Simulation summary

Task: estimate the Boltzmann equation in r2SCAN, with O's mass set to 70 result for Ga₂Si₂O₇ in C2/c, #15 (temperature: 300, grain: 50, mass of: O, mass: 70.0).
Answer: r2SCAN Boltzmann-transport lattice thermal conductivity κ_lat at 300 K, averaged over x, y and z, with the mass of one element artificially changed 6.54 W m-1 K-1, largest eigenvalue of κ_lat (r2SCAN, phonon BTE, T = 300 K, one element's mass altered) 7.87 W m-1 K-1, smallest principal component of the lattice thermal conductivity tensor at 300 K from the Boltzmann transport equation with r²SCAN and a modified mass for one element 5.55 W m-1 K-1, κ_L,max/κ_L,min at 300 K (r²SCAN, BTE, mass of one element modified) 1.42, direction-averaged κ_L at 300 K without isotope scattering (r2SCAN phonon BTE, modified atomic mass for one element) 6.58 W m-1 K-1 and average frequency-normalised phonon broadening at 300 K from Boltzmann transport in r2SCAN with a modified mass for one element 1.12 %

Task: estimate the Boltzmann equation in r2SCAN, with S's mass set to 79 result for GaZn₂CuS₄ in I4̄2m, #121 (temperature: 300, grain: 20, mass of: S, mass: 79.0).
Answer: r2SCAN Boltzmann-transport lattice thermal conductivity κ_lat at 300 K, averaged over x, y and z, with the mass of one element artificially changed 11.48 W m-1 K-1, largest eigenvalue of κ_lat (r2SCAN, phonon BTE, T = 300 K, one element's mass altered) 12.04 W m-1 K-1, smallest principal component of the lattice thermal conductivity tensor at 300 K from the Boltzmann transport equation with r²SCAN and a modified mass for one element 11.20 W m-1 K-1, κ_L,max/κ_L,min at 300 K (r²SCAN, BTE, mass of one element modified) 1.07, direction-averaged κ_L at 300 K without isotope scattering (r2SCAN phonon BTE, modified atomic mass for one element) 11.61 W m-1 K-1 and average frequency-normalised phonon broadening at 300 K from Boltzmann transport in r2SCAN with a modified mass for one element 1.26 %

Q: What does Boltzmann equation in r2SCAN, with Al's mass set to 181 give for aluminium tantalate in C2/m, #12 (temperature: 300, mass of: Al, mass: 181.0)?
A: The r2SCAN Boltzmann-transport lattice thermal conductivity κ_lat at 300 K, averaged over x, y and z, with the mass of one element artificially changed is 13.36 W m-1 K-1, the largest eigenvalue of κ_lat (r2SCAN, phonon BTE, T = 300 K, one element's mass altered) is 16.01 W m-1 K-1, the smallest principal component of the lattice thermal conductivity tensor at 300 K from the Boltzmann transport equation with r²SCAN and a modified mass for one element is 11.37 W m-1 K-1, the κ_L,max/κ_L,min at 300 K (r²SCAN, BTE, mass of one element modified) is 1.41, the direction-averaged κ_L at 300 K without isotope scattering (r2SCAN phonon BTE, modified atomic mass for one element) is 13.37 W m-1 K-1 and the average frequency-normalised phonon broadening at 300 K from Boltzmann transport in r2SCAN with a modified mass for one element is 1.39 %.

Task: estimate the Boltzmann equation in r2SCAN, with In's mass set to 45 result for Sc3InN2 in P63/mmc (temperature: 300, mass of: In, mass: 45.0) (remark: without scattering by electrons; metallic, and in good metals electrons carry most of the heat; the lattice part leaves out scattering by electrons, so may be too high).
Answer: r2SCAN Boltzmann-transport lattice thermal conductivity κ_lat at 300 K, averaged over x, y and z, with the mass of one element artificially changed 15.29 W m-1 K-1, largest eigenvalue of κ_lat (r2SCAN, phonon BTE, T = 300 K, one element's mass altered) 19.38 W m-1 K-1, smallest principal component of the lattice thermal conductivity tensor at 300 K from the Boltzmann transport equation with r²SCAN and a modified mass for one element 7.11 W m-1 K-1, κ_L,max/κ_L,min at 300 K (r²SCAN, BTE, mass of one element modified) 2.72, direction-averaged κ_L at 300 K without isotope scattering (r2SCAN phonon BTE, modified atomic mass for one element) 15.31 W m-1 K-1 and lattice thermal conductivity along the a axis at 300 K from the Boltzmann transport equation in r2SCAN with the atomic mass of one element changed 19.38 W m-1 K-1

Task: estimate the Boltzmann equation in r2SCAN+rVV10, with Hg's mass set to 112.4 result for In₃Hg₂Ag₃Te₈ in P4̄, #81 (temperature: 300, grain: 20, mass of: Hg, mass: 112.4).
Answer: r2SCAN Boltzmann-transport lattice thermal conductivity κ_lat at 300 K, averaged over x, y and z, with the mass of one element artificially changed 0.90 W m-1 K-1, largest eigenvalue of κ_lat (r2SCAN, phonon BTE, T = 300 K, one element's mass altered) 0.91 W m-1 K-1, smallest principal component of the lattice thermal conductivity tensor at 300 K from the Boltzmann transport equation with r²SCAN and a modified mass for one element 0.87 W m-1 K-1, κ_L,max/κ_L,min at 300 K (r²SCAN, BTE, mass of one element modified) 1.04, direction-averaged κ_L at 300 K without isotope scattering (r2SCAN phonon BTE, modified atomic mass for one element) 0.90 W m-1 K-1 and average frequency-normalised phonon broadening at 300 K from Boltzmann transport in r2SCAN with a modified mass for one element 6.02 %

Task: estimate the Boltzmann equation in r2SCAN+rVV10, with S's mass set to 72.6 result for alpha-germanium monosulfide (temperature: 300, mass of: S, mass: 72.6).
Answer: r2SCAN Boltzmann-transport lattice thermal conductivity κ_lat at 300 K, averaged over x, y and z, with the mass of one element artificially changed 5.46 W m-1 K-1, largest eigenvalue of κ_lat (r2SCAN, phonon BTE, T = 300 K, one element's mass altered) 10.61 W m-1 K-1, smallest principal component of the lattice thermal conductivity tensor at 300 K from the Boltzmann transport equation with r²SCAN and a modified mass for one element 1.63 W m-1 K-1, κ_L,max/κ_L,min at 300 K (r²SCAN, BTE, mass of one element modified) 6.52, direction-averaged κ_L at 300 K without isotope scattering (r2SCAN phonon BTE, modified atomic mass for one element) 5.65 W m-1 K-1 and average frequency-normalised phonon broadening at 300 K from Boltzmann transport in r2SCAN with a modified mass for one element 1.07 %

Task: estimate the Boltzmann equation in r2SCAN, with Ta's mass set to 92.9 result for wolframite indium tantalate in P2/c, #13 (temperature: 300, mass of: Ta, mass: 92.9).
Answer: r2SCAN Boltzmann-transport lattice thermal conductivity κ_lat at 300 K, averaged over x, y and z, with the mass of one element artificially changed 12.25 W m-1 K-1, largest eigenvalue of κ_lat (r2SCAN, phonon BTE, T = 300 K, one element's mass altered) 15.18 W m-1 K-1, smallest principal component of the lattice thermal conductivity tensor at 300 K from the Boltzmann transport equation with r²SCAN and a modified mass for one element 9.09 W m-1 K-1, κ_L,max/κ_L,min at 300 K (r²SCAN, BTE, mass of one element modified) 1.67, direction-averaged κ_L at 300 K without isotope scattering (r2SCAN phonon BTE, modified atomic mass for one element) 12.26 W m-1 K-1 and average frequency-normalised phonon broadening at 300 K from Boltzmann transport in r2SCAN with a modified mass for one element 1.45 %

Task: estimate the Boltzmann equation in r2SCAN, with S's mass set to 16 result for AlY₃S₆ in Cmc2₁, #36 (temperature: 300, mass of: S, mass: 16.0).
Answer: r2SCAN Boltzmann-transport lattice thermal conductivity κ_lat at 300 K, averaged over x, y and z, with the mass of one element artificially changed 4.59 W m-1 K-1, largest eigenvalue of κ_lat (r2SCAN, phonon BTE, T = 300 K, one element's mass altered) 5.22 W m-1 K-1, smallest principal component of the lattice thermal conductivity tensor at 300 K from the Boltzmann transport equation with r²SCAN and a modified mass for one element 3.48 W m-1 K-1, κ_L,max/κ_L,min at 300 K (r²SCAN, BTE, mass of one element modified) 1.50, direction-averaged κ_L at 300 K without isotope scattering (r2SCAN phonon BTE, modified atomic mass for one element) 4.60 W m-1 K-1 and average frequency-normalised phonon broadening at 300 K from Boltzmann transport in r2SCAN with a modified mass for one element 1.63 %

Q: What does Boltzmann equation in r2SCAN, with Ba's mass set to 300 give for Ba4OF6 in P42/nmc (temperature: 300, mass of: Ba, mass: 300.0)?
A: The r2SCAN Boltzmann-transport lattice thermal conductivity κ_lat at 300 K, averaged over x, y and z, with the mass of one element artificially changed is 3.89 W m-1 K-1, the largest eigenvalue of κ_lat (r2SCAN, phonon BTE, T = 300 K, one element's mass altered) is 4.02 W m-1 K-1, the smallest principal component of the lattice thermal conductivity tensor at 300 K from the Boltzmann transport equation with r²SCAN and a modified mass for one element is 3.61 W m-1 K-1, the κ_L,max/κ_L,min at 300 K (r²SCAN, BTE, mass of one element modified) is 1.11, the direction-averaged κ_L at 300 K without isotope scattering (r2SCAN phonon BTE, modified atomic mass for one element) is 3.92 W m-1 K-1 and the average frequency-normalised phonon broadening at 300 K from Boltzmann transport in r2SCAN with a modified mass for one element is 3.08 %.

Q: What does Boltzmann equation in r2SCAN+rVV10, with K's mass set to 133 give for K2ZnTe2 in Ibam (temperature: 300, mass of: K, mass: 133.0)?
A: The r2SCAN Boltzmann-transport lattice thermal conductivity κ_lat at 300 K, averaged over x, y and z, with the mass of one element artificially changed is 0.83 W m-1 K-1, the largest eigenvalue of κ_lat (r2SCAN, phonon BTE, T = 300 K, one element's mass altered) is 1.09 W m-1 K-1, the smallest principal component of the lattice thermal conductivity tensor at 300 K from the Boltzmann transport equation with r²SCAN and a modified mass for one element is 0.65 W m-1 K-1, the κ_L,max/κ_L,min at 300 K (r²SCAN, BTE, mass of one element modified) is 1.67, the direction-averaged κ_L at 300 K without isotope scattering (r2SCAN phonon BTE, modified atomic mass for one element) is 0.83 W m-1 K-1 and the average frequency-normalised phonon broadening at 300 K from Boltzmann transport in r2SCAN with a modified mass for one element is 3.32 %.

Task: estimate the Boltzmann equation in r2SCAN, with Ge's mass set to 28.1 result for spinel magnesium orthogermanate (temperature: 300, grain: 50, mass of: Ge, mass: 28.1).
Answer: r2SCAN Boltzmann-transport lattice thermal conductivity κ_lat at 300 K, averaged over x, y and z, with the mass of one element artificially changed 42.45 W m-1 K-1, largest eigenvalue of κ_lat (r2SCAN, phonon BTE, T = 300 K, one element's mass altered) 42.45 W m-1 K-1, smallest principal component of the lattice thermal conductivity tensor at 300 K from the Boltzmann transport equation with r²SCAN and a modified mass for one element 42.45 W m-1 K-1, κ_L,max/κ_L,min at 300 K (r²SCAN, BTE, mass of one element modified) 1.00, direction-averaged κ_L at 300 K without isotope scattering (r2SCAN phonon BTE, modified atomic mass for one element) 44.44 W m-1 K-1 and average frequency-normalised phonon broadening at 300 K from Boltzmann transport in r2SCAN with a modified mass for one element 0.71 %

Task: estimate the Boltzmann equation in r2SCAN, with Ru's mass set to 190.2 result for Ca2RuH6 in Fm-3m (temperature: 300, mass of: Ru, mass: 190.2).
Answer: r2SCAN Boltzmann-transport lattice thermal conductivity κ_lat at 300 K, averaged over x, y and z, with the mass of one element artificially changed 13.60 W m-1 K-1, largest eigenvalue of κ_lat (r2SCAN, phonon BTE, T = 300 K, one element's mass altered) 13.60 W m-1 K-1, smallest principal component of the lattice thermal conductivity tensor at 300 K from the Boltzmann transport equation with r²SCAN and a modified mass for one element 13.60 W m-1 K-1, κ_L,max/κ_L,min at 300 K (r²SCAN, BTE, mass of one element modified) 1.00, direction-averaged κ_L at 300 K without isotope scattering (r2SCAN phonon BTE, modified atomic mass for one element) 14.84 W m-1 K-1 and average frequency-normalised phonon broadening at 300 K from Boltzmann transport in r2SCAN with a modified mass for one element 1.64 %

Q: What does Boltzmann equation in r2SCAN+rVV10, with Cu's mass set to 27 give for chalcopyrite copper aluminium diselenide (temperature: 300, mass of: Cu, mass: 27.0)?
A: The r2SCAN Boltzmann-transport lattice thermal conductivity κ_lat at 300 K, averaged over x, y and z, with the mass of one element artificially changed is 15.61 W m-1 K-1, the largest eigenvalue of κ_lat (r2SCAN, phonon BTE, T = 300 K, one element's mass altered) is 15.92 W m-1 K-1, the smallest principal component of the lattice thermal conductivity tensor at 300 K from the Boltzmann transport equation with r²SCAN and a modified mass for one element is 15.46 W m-1 K-1, the κ_L,max/κ_L,min at 300 K (r²SCAN, BTE, mass of one element modified) is 1.03, the direction-averaged κ_L at 300 K without isotope scattering (r2SCAN phonon BTE, modified atomic mass for one element) is 16.01 W m-1 K-1 and the average frequency-normalised phonon broadening at 300 K from Boltzmann transport in r2SCAN with a modified mass for one element is 1.42 %.

Task: estimate the Boltzmann equation in r2SCAN, with Sc's mass set to 175 result for pseudobrookite-type TiSc₂O₅ (temperature: 300, mass of: Sc, mass: 175.0).
Answer: r2SCAN Boltzmann-transport lattice thermal conductivity κ_lat at 300 K, averaged over x, y and z, with the mass of one element artificially changed 8.06 W m-1 K-1, largest eigenvalue of κ_lat (r2SCAN, phonon BTE, T = 300 K, one element's mass altered) 9.02 W m-1 K-1, smallest principal component of the lattice thermal conductivity tensor at 300 K from the Boltzmann transport equation with r²SCAN and a modified mass for one element 6.31 W m-1 K-1, κ_L,max/κ_L,min at 300 K (r²SCAN, BTE, mass of one element modified) 1.43, direction-averaged κ_L at 300 K without isotope scattering (r2SCAN phonon BTE, modified atomic mass for one element) 8.07 W m-1 K-1 and average frequency-normalised phonon broadening at 300 K from Boltzmann transport in r2SCAN with a modified mass for one element 2.69 %

Task: estimate the Boltzmann equation in r2SCAN, with Sc's mass set to 167.3 result for NbScSr₂O₆ in P2₁/c, #14 (temperature: 300, mass of: Sc, mass: 167.3).
Answer: r2SCAN Boltzmann-transport lattice thermal conductivity κ_lat at 300 K, averaged over x, y and z, with the mass of one element artificially changed 3.31 W m-1 K-1, largest eigenvalue of κ_lat (r2SCAN, phonon BTE, T = 300 K, one element's mass altered) 3.43 W m-1 K-1, smallest principal component of the lattice thermal conductivity tensor at 300 K from the Boltzmann transport equation with r²SCAN and a modified mass for one element 3.19 W m-1 K-1, κ_L,max/κ_L,min at 300 K (r²SCAN, BTE, mass of one element modified) 1.07, direction-averaged κ_L at 300 K without isotope scattering (r2SCAN phonon BTE, modified atomic mass for one element) 3.31 W m-1 K-1 and average frequency-normalised phonon broadening at 300 K from Boltzmann transport in r2SCAN with a modified mass for one element 3.10 %

Q: What does Boltzmann equation in r2SCAN, with Si's mass set to 92.9 give for Nb₃SiN in Cmcm, #63 (temperature: 300, grain: 20, mass of: Si, mass: 92.9) (remark: without scattering by electrons; metallic, and in good metals electrons carry most of the heat; the lattice part leaves out scattering by electrons, so may be too high)?
A: The r2SCAN Boltzmann-transport lattice thermal conductivity κ_lat at 300 K, averaged over x, y and z, with the mass of one element artificially changed is 16.45 W m-1 K-1, the largest eigenvalue of κ_lat (r2SCAN, phonon BTE, T = 300 K, one element's mass altered) is 19.76 W m-1 K-1, the smallest principal component of the lattice thermal conductivity tensor at 300 K from the Boltzmann transport equation with r²SCAN and a modified mass for one element is 10.36 W m-1 K-1, the κ_L,max/κ_L,min at 300 K (r²SCAN, BTE, mass of one element modified) is 1.91, the direction-averaged κ_L at 300 K without isotope scattering (r2SCAN phonon BTE, modified atomic mass for one element) is 16.70 W m-1 K-1 and the lattice thermal conductivity along the a axis at 300 K from the Boltzmann transport equation in r2SCAN with the atomic mass of one element changed is 19.76 W m-1 K-1.